According to VASP (PBE) and PyCCE, NV⁻ in diamond with cap Ge and back Ge+Ge at (+2, +2, −2)% strain, 0.57% ¹³C has a nuclear memories per centre of 0.158, a Ramsey time T2* of 4.23 µs and a Hahn-echo time T2 of 1.70 ms.

According to r2SCAN hyperfine tensors, the negatively charged NV defect in cubic SiC with germanium in the cap position, a strain of (+1%, +1%, 0%) and isotopic abundances of 1.8% carbon-13 and 1.8% silicon-29 has a nuclear memories per centre of 0.500.